Within r²SCAN, for the best-conducting or the mean polarisation, Heusler Ru2MnGa in Fm-3m (remark: above a zero of ε1 at 0.36 eV that is too damped to count) is found to have an energy of the lowest plasmon for the best-conducting or the mean polarisation of 7.61 eV.
Within HSE, monoclinic SnMo2O8 in P2/c is found to have a calculated least direct gap of 4.06 eV, a density of 5.39 g/cm³ and an energy above competing phases of 62 meV/atom.